Calculated properties

H adatom on Ir(111) already carrying 6.8 I atoms/nm², 1.03 nm² cell; r²SCAN+rVV10//rev-vdW-DF2 (remark: the same calculation in rev-vdW-DF2 missed its lab check on clean surfaces); energy of formation from H2(g): -0.09 eV; shift in adsorption energy vs. the clean surface (positive if weaker): 0.53 eV
SiH3SiH2SiH2 adsorbed on the Cl-precovered Si-terminated C54-TiSi2(111) surface (10.3 Cl/nm²), 1.36 nm² cell; RPBE//rev-vdW-DF2 (remark: the same calculation in rev-vdW-DF2 missed its lab check on clean surfaces; the surface itself rearranges; the layer rearranges into a lower form than its reference; the layer has a lower arrangement that the search missed; may include a further rebuilding of the surface); formation energy referenced to gas-phase SiH4 and H2: 1.60 eV; shift in adsorption energy vs. the clean surface (positive if weaker): 1.17 eV
adsorbed cyclo-CCCH2CH2CCCH2CH on the (0001) surface of ruthenium; r²SCAN+rVV10//rev-vdW-DF2 (remark: the same calculation in rev-vdW-DF2 missed its lab check); formation energy referenced to gas-phase CH4 and H2: 7.96 eV
CN adsorbed on Co/Si-terminated CoSi2(110); RPBE//rev-vdW-DF2 (remark: the same calculation in rev-vdW-DF2 missed its lab check); energy of formation from CH4(g), NH3(g) and H2(g): 2.98 eV
F_O defect in amorphous In2O3, at an O site originally bonded to In at 2.04 Å, In at 2.05 Å, In at 2.10 Å, Fermi level at the conduction band minimum, against ½F2 and ½O2; DFT (r2SCAN) (remark: a learned potential made the glass; not checked against measurements; one site in one model; may include the glass's own relaxation); defect formation energy E^f[X^q] for q = +1: -1.49 eV
MoI* on Si-terminated t-MoSi2(112); rev-vdW-DF2 (remark: this method missed its lab check); formation energy (reference species: Mo(s), HI(g), H2(g)): -1.62 eV
CHC(C)O on Rh(211) with 16.9 preadsorbed O atoms per nm², 1.07 nm² cell; r²SCAN+rVV10//rev-vdW-DF2 (remark: the same calculation in rev-vdW-DF2 missed its lab check on clean surfaces; the surface itself rearranges; the layer rearranges into a higher form than its reference, and a lower one may exist; an adsorbed state may be short-lived; the layer has a lower arrangement that the search missed; may include a further rebuilding of the surface; the layer is metastable; the slab's lower magnetic state isn't used); energy of formation from CH4(g), H2O(g) and H2(g): 5.65 eV; shift in adsorption energy vs. the clean surface (positive if weaker): 1.88 eV
tantalum vacancy in amorphous Ta4N5, mean over sites; DFT (r2SCAN) (remark: not checked against measurements; a learned potential made the glass; sites were chosen for an easy hop of the host's atom); formation energy referenced to bulk Ta: 1.96 eV
SiCl adsorbed on the Mo(111) surface; r²SCAN+rVV10//rev-vdW-DF2 (remark: the same calculation in rev-vdW-DF2 missed its lab check); energy of formation from SiH4(g), HCl(g) and H2(g): -2.91 eV
interstitial O in amorphous In-Zn oxide (In:Zn = 5:1), at a site where it rests at charge 0 as a peroxide ion, with O bonded to In at 2.11 Å, In at 2.27 Å, and O bonded to Zn at 2.15 Å, In at 2.23 Å, In at 2.23 Å, Fermi level at the conduction band minimum, against ½O2; hybrid DFT (HSE06) (remark: a learned potential made the glass; not checked against measurements, and a related check on crystals missed; a single hole may be bound too weakly; one site in one model); defect formation energy E^f[X^q] for q = -1: 0.87 eV
V_Ge near the interface of a pseudomorphic Si0.5Ge0.5 epilayer on Si(001), 4.9 Å into the Si0.5Ge0.5 from interface 1, at a site bonded to 2 Ge + 2 Si, Fermi level at the VBM of Si0.5Ge0.5, against Ge; hybrid DFT (HSE06) (remark: one site in one model; not checked against measurements); E^f (q = 0): 3.08 eV; E^f (q = -1): 3.46 eV; E^f (q = -2): 3.98 eV
F_O defect in amorphous InGaZnO4, at an O site originally bonded to Ga at 1.93 Å, Zn at 1.95 Å, Ga at 1.97 Å, Fermi level at the conduction band minimum, against ½F2 and ½O2; HSE06 (relaxed in HSE06) (remark: a learned potential made the glass; not checked against measurements; one site in one model; includes a lasting rearrangement of the glass); defect formation energy E^f[X^q] for q = -1: 0.30 eV
single N-for-O substitution in an amorphous oxide with cation composition In:Ga:Zn = 1:1:2, at an O site originally bonded to Ga at 1.79 Å, Ga at 1.85 Å, Zn at 1.94 Å, Fermi level at the conduction band minimum, against ½N2 and ½O2; DFT (r2SCAN) (remark: a learned potential made the glass; not checked against measurements, and a related check on crystals missed; a single hole may be bound too weakly; one site in one model); defect formation energy E^f[X^q] for q = 0: 4.56 eV
Rh(CH3NC(CH2)NCH3) adsorbed on Si-terminated MnP-type RhSi(011) (axes b < a < c); r²SCAN+rVV10//rev-vdW-DF2 (remark: the same calculation in rev-vdW-DF2 missed its lab check); formation energy relative to Rh(s), CH4(g), NH3(g) and H2(g): 3.97 eV
atomic O adsorbed on Si-terminated TaSi2(10-12); RPBE//rev-vdW-DF2 (remark: the same calculation in rev-vdW-DF2 missed its lab check; the surface itself rearranges); formation energy referenced to gas-phase H2O and H2: -1.01 eV
CH3C(CH2)CH2* on Al/Rh-terminated RhAl(110); RPBE//rev-vdW-DF2 (remark: the same calculation in rev-vdW-DF2 missed its lab check); formation energy referenced to gas-phase CH4 and H2: 4.19 eV
an O vacancy near the interface of amorphous HfO2 on monolayer WS2, 6.1 Å into the amorphous HfO2 from interface 1, at a site bonded to 3 Hf, Fermi level at the VBM of monolayer WS2, against O2 molecules; r²SCAN+rVV10 (remark: one site in one model; not checked against measurements); E^f (q = +1): 4.35 eV; E^f (q = 0): 6.78 eV
one added water molecule (whole or as two hydroxyls) in amorphous Ga-Zn oxide (Ga:Zn = 1:1), at a site beside a void where it rests at charge 0 as two hydroxyls, with O bonded to Ga at 1.88 Å, Ga at 1.98 Å, and O bonded to Ga at 2.00 Å, Ga at 2.14 Å, Ga at 2.20 Å, Fermi level at the conduction band minimum, against water vapour; DD-PBE0 (remark: a learned potential made the glass; not checked against measurements, and a related check on crystals missed; without dispersion; one site in one model); defect formation energy E^f[X^q] for q = 0: -0.31 eV
Al(C2H5)I adsorbed on Al-terminated γ-TiAl(110); optB88-vdW//rev-vdW-DF2 (remark: the same calculation in rev-vdW-DF2 missed its lab check; some starts fell apart, so it may be short-lived); formation energy relative to Al(s), CH4(g), HI(g) and H2(g): -1.21 eV
CH3CC adsorbed on Al-terminated Al3Ta(110); optB88-vdW//rev-vdW-DF2 (remark: the same calculation in rev-vdW-DF2 missed its lab check); formation energy referenced to gas-phase CH4 and H2: 3.66 eV
amorphous indium zinc oxide (1:1 In:Zn) with one O replaced by F, at an O site originally bonded to Zn at 1.96 Å, In at 2.02 Å, In at 2.14 Å, Fermi level at the conduction band minimum, against ½F2 and ½O2; DFT (r2SCAN) (remark: a learned potential made the glass; not checked against measurements; one site in one model; in a larger cell the conduction band may take its electrons); defect formation energy E^f[X^q] for q = -1: 0.69 eV
c-[CH(Si)CHCHCHCH] adsorbed on NiSi2(111) with Si termination; rev-vdW-DF2 (remark: this method missed its lab check); energy of formation from SiH4(g), CH4(g) and H2(g): 5.23 eV
CH3N adsorbed on Al-terminated Al3Ti(110); optB88-vdW//rev-vdW-DF2 (remark: the same calculation in rev-vdW-DF2 missed its lab check); energy of formation from CH4(g), NH3(g) and H2(g): -0.28 eV
hydrogen interstitial near the heterointerface of an amorphous Al2O3 film on amorphous SiO2, 4.9 Å into the amorphous Al2O3 from interface 2, bonded to 1 O at charge +1, bonded to 2 Al at charge -1, Fermi level at the VBM of amorphous Al2O3, against H2 molecules; hybrid DFT (HSE06) (remark: one site in one model; includes a wider rearrangement of the stack; not converged with the cell's size; not checked against measurements); E^f (q = -1): 4.19 eV
Ti(CH3)2Cp adsorbed on N/Ti-terminated TiN(100); optB88-vdW//rev-vdW-DF2 (remark: the same calculation in rev-vdW-DF2 missed its lab check); formation energy (reference species: Ti(s), CH4(g), H2(g)): 4.42 eV
interstitial N2 molecule in 2:1:3 amorphous In-Ga-Zn oxide (ratio In:Ga:Zn), at a site beside a void where it rests at charge 0 as an N2 molecule, with N bonded to no metal, and N bonded to no metal, Fermi level at the conduction band minimum, against N2 gas; HISS (remark: a learned potential made the glass; not checked against measurements; without dispersion; one site in one model); defect formation energy E^f[X^q] for q = 0: 0.80 eV
interstitial O in amorphous In-Ga-Zn-O with an In:Ga:Zn atomic ratio of 1:3:2, at a site where it rests at charge 0 as a peroxide ion, with O bonded to Ga at 1.87 Å, Zn at 2.05 Å, and O bonded to Zn at 2.07 Å, In at 2.14 Å, Fermi level at the conduction band minimum, against ½O2; DD-PBE0 (remark: a learned potential made the glass; not checked against measurements, and a related check on crystals missed; one site in one model); defect formation energy E^f[X^q] for q = 0: 1.05 eV; defect formation energy E^f[X^q] for q = -2: -2.26 eV
interstitial H2 molecule in 2:3:1 amorphous In-Ga-Zn oxide (ratio In:Ga:Zn), mean over sites beside voids, Fermi level at the conduction band minimum, against H2 gas; HSE06 (relaxed in HSE06) (remark: a learned potential made the glass; not checked against measurements); defect formation energy (DFE) for q = 0, H2 in molecular form: 0.27 eV
interstitial F in amorphous In-Ga-Zn-O with an In:Ga:Zn atomic ratio of 2:2:1, at a site where it rests at charge -1 as a fluoride ion, with F bonded to In at 2.12 Å, In at 2.18 Å, In at 2.60 Å, Fermi level at the conduction band minimum, against ½F2; hybrid DFT (HSE06) (remark: a learned potential made the glass; not checked against measurements; one site in one model); defect formation energy E^f[X^q] for q = -1: -2.96 eV
N on O's site in amorphous Ga-Zn oxide (Ga:Zn = 5:1), at an O site originally bonded to Ga at 1.80 Å, Ga at 1.83 Å, Zn at 2.03 Å, Fermi level at the conduction band minimum, against ½N2 and ½O2; HISS (remark: a learned potential made the glass; not checked against measurements, and a related check on crystals missed; a single hole may be bound too weakly; one site in one model); defect formation energy E^f[X^q] for q = 0: 4.99 eV
cyclo[CH(SiH)CHCHCHCH] adsorbed on Sc/Si-terminated ScSi(010) (axes c < a < b); rev-vdW-DF2 (remark: this method missed its lab check; the program warned about an electronic state); energy of formation from SiH4(g), CH4(g) and H2(g): 4.47 eV
peroxide O-O bond arising from self-trapping of holes (net charge +2) in amorphous In-Ga-Zn-O with [In]:[Ga]:[Zn] = 3:2:1, on atoms within a few Å of an O site at the top of the valence band, originally bonded to Ga at 2.01 Å, In at 2.12 Å, In at 2.12 Å, Zn at 2.15 Å, Fermi level at the conduction band minimum, against the perfect film; hybrid DFT (HSE06) (remark: a learned potential made the glass; not checked against measurements, and a related check on crystals missed; one site in one model); defect formation energy E^f[X^q] for q = +2: 3.43 eV